Simulation summary

AlInCu2Ag2Ti2 (P-4m2, #115) was studied in GGA-PBEsol, where its formation enthalpy equals -0.12 eV atom⁻¹. Co3Rh (Pm-3m) was studied in r²SCAN, where its formation enthalpy equals -0.02 eV atom⁻¹. Within RPA@r2SCAN, D022 niobium trialuminide is found to have a formation enthalpy of -0.46 eV atom⁻¹. NiAuP (P4/nmm, #129) was studied in HSE (remark: doubtful: it includes the strain energy of another functional's geometry), where its formation enthalpy equals -0.04 eV atom⁻¹.